PBEsol ΔSCF on r2SCAN geometries run on hafnon (HfSiO4), antisite silicon on the hafnium sublattice (Si_Hf), charge -2, atom: O with 1 Si at 1.59 Å and 1 Hf at 2.06 Å, 2.6 Å from the defect (remark: such values missed their lab check) finished: core-level O 1s binding-energy shift (relative to the perfect crystal) = -1.76 eV
LC-ωPBE-D3(BJ)/SMD//B3LYP-D4 run on OH⁻ attack on Si(SiH3)2F-H (a cluster representing silicon) with Si–H cleavage in water, 3 additional explicit water molecules, 1 M etchant, associative mechanism (remark: this method missed its lab check; in ωB97M-V/SMD it lies below a neighboring minimum, so is no barrier from that side) finished: Gibbs energy of the first transition state relative to the separated reactants (Si-O forms and 2 H transfers, 25 °C) = 32.9 kJ/mol
r2SCAN ΔSCF run on monoclinic HfO2(010) between TiN(001) electrodes with 3.7 more O per nm², added F atom (bonded to 5 Ti at 2.25 to 2.35 Å; in the electrode's outer plane) at F on N's site (in the electrode's outer plane) in a stack (remark: atoms' shifts narrowly missed their lab check; one small model of the interface; the oxide's binding energies are probably too high) finished: core-level F 1s binding energy (from the Fermi level, calibrated to one measured line) = 685.98 eV
r2SCAN+rVV10 run on Ti(OiPr)4 adsorbed on TiN(111), with a full layer of O in the places of the next N, associative (non-dissociative) adsorption at 0.68 nm⁻² (remark: an idealized termination; a bond of the surface opens) finished: shortest bond from adsorbate O to surface Ti = 2.13 Å, largest change in Ti-O bond length on adsorption = 0.072 Å, largest change in C-O bond length on adsorption = 0.049 Å, largest change in C-H bond length on adsorption = -0.013 Å
HSE06 on r2SCAN geometries run on amorphous InGaZnO_x (In/Ga/Zn molar ratio 4/2/3), Zn atom (bonded to 4 O; 1.82 Å from the defect) at an O vacancy (charge 0; the missing O was bonded to 3 In and 1 Zn; nearest metals In at 1.8 Å, Zn at 1.8 Å, In at 2.5 Å, In at 3.1 Å and Zn at 3.6 Å) (remark: such values missed their lab check; a learned potential made the glass) finished: quadrupole coupling C_Q of ⁶⁷Zn = 15.7 MHz
r2SCAN run on GaSb (gallium antimonide) (space group F-43m, No. 216), screw-oriented perfect dislocation, Burgers vector 1/2⟨110⟩, line along ⟨110⟩, core structure: glide set, reconstructed with a double period, dipole array with cores 21 Å apart (remark: not checked against measurements) finished: shortest Ga-Sb bond (at the core) = 2.60 Å, longest Ga-Sb bond (at the core) = 2.82 Å, Sb-Sb bond length (at the core) = 3.01 Å, Ga-Ga bond length (at the core) = 2.60 Å
RPBE//r2SCAN+rVV10 run on amorphous ZrF4, reaction Zr* + 4 F* + SiCl4(g) → Zr vacancy + ZrF3Cl(g) + SiFCl3(g) at a top Zr atom (originally bonded to 6 F), 1.39 nm² cell (remark: r2SCAN+rVV10 missed its lab check on which materials etch; one site of one small amorphous model) finished: overall reaction energy per atom removed = 1.11 eV
r2SCAN run on Al (space group Fm-3m, No. 225), W replacing Al at the peak of the γ-surface path for a 1/6[11-2] displacement on (111) finished: distance from W to its nearest atom (on the site nearest the fault plane) = 2.716 Å, distance from W to its nearest atom (far from the fault) = 2.767 Å, relaxation volume (far from the fault) = -2.9 Å³